Calculated properties

Crystal; Space group; System; Theory; Local spin population from Voronoi analysis [electrons]; s-projected spin magnetization within the atom's PAW sphere [electrons]; N_p↑ − N_p↓ in the atom's PAW sphere [electrons]; Integrated d spin density inside the atomic PAW sphere [electrons]
monoclinic HfO2; P21/c; Nb on Hf's site next to S on O's site, charge 0, spin 1/2, on the O site with 3 Hf at a mean 2.08 Å, about C1 symmetry, nucleus: Hf with 6 O at 2.04 to 2.34 Å and 1 S at 2.38 Å, 4.41 Å from the atom with the most spin; HSE06; 0.009; 0.001; 0.001; 0.006